Calculated properties

compound & case & method & remark & log10 uptake rate on Cu(111) minus log10 uptake rate on SiOCH at 150 °C & log10 uptake rate on Cu(111) minus log10 uptake rate on SiOCH at 250 °C & log10 uptake rate on Cu(111) minus log10 uptake rate on SiOCH at 350 °C \\
\hline
Cu(111) (bare) versus SiOCH, represented by methylated amorphous SiO2 with 2.8 Si–CH3 and 1.4 OH per nm² & initial uptake of RuO4 after the inhibitor pyrrole (100 Pa; a full layer wherever it stays), at 10 Pa precursor & transition-state theory on r²SCAN+rVV10 (no better than guessing on published processes) & this method missed its lab check on sticking probabilities; first steps on ideal surfaces, not a film's selectivity; one patch of a glass that a learned potential made; the slab may have a lower form; this approach missed its lab check on selectivity; uptake on Cu(111) is rough; uptake on SiOCH may be too low & 13.2 & 11.5 & 10.2 \\